Calculated properties

the gas-phase reaction BeMe2 → BeMe + Me
functional: a collision-limit estimate on PBE0-D3(BJ)
remark: not checked against measurements
log10 of an upper bound on the high-pressure rate constant in s⁻¹ (200 °C): -24.0
log10 of an upper bound on the high-pressure rate constant in s⁻¹ (300 °C): -16.8
log10 of an upper bound on the high-pressure rate constant in s⁻¹ (400 °C): -11.7